Computed values

[HSE] InSnSb2 (space group R-3m) (remark: without LO-TO splitting): ω_max(Γ) = 123 cm^-1